Calculated properties

Crystal; Space group; Method; Remark; Formation enthalpy [eV/atom]
Cu2HgGeSe3Te; Cm; HSE06; doubtful: it includes the strain energy of another functional's geometry; -0.32
In2ZnSnSe4; I-42m; PBEsol; -; -0.36
GeCl2F3I; Cmce; LDA; doubtful: it relaxed to a cell whose proportions differ from the given one's by over 8%; -1.56
Ba2CuP2; Cmc21; PET-MAD-S 1.6 (machine-learned potential); -; -0.95